w-AlN, Hf<sub>Al</sub> center, charge -1, spin 1, about Cs symmetry, nucleus: Al with 4 N at 1.84 to 1.91 Å, 5.25 Å from the atom with the most spin
functional: r2SCAN on HSE06 geometries
remark: the ground state is unsure
aluminum-27 nuclear quadrupole coupling eQV_zz/h: -3.10 MHz
atomic spin population (Voronoi partitioning): 0.020 electrons

α-Al2O3 in R-3c, Mo on Al's site, charge 0, spin 3/2, about C3 symmetry, nucleus: Al with 6 O at 1.82 to 1.99 Å, 3.27 Å from the atom with the most spin, mean of 3 alike
functional: HSE
remark: the sign means little, as η is near 1
aluminum-27 nuclear quadrupole coupling eQV_zz/h: -2.96 MHz
quadrupolar asymmetry parameter η<sub>Q</sub>: 0.95